We ran r²SCAN molecular dynamics on one impact of a neutral 50 eV Ar atom on Si(111) with one CH3 on each top-layer Si atom (perpendicular incidence, path missing H (2.3 Å above the top) by 1.03 Å and H (2.3 Å above the top) by 1.30 Å, slab temperature 0 K, depth origin at the host's highest atom, increasing downward) (remark: one trajectory, not a mean) and found that its nearest-neighbor distance of the projectile at t = 327.4 fs is 2.61 angstrom.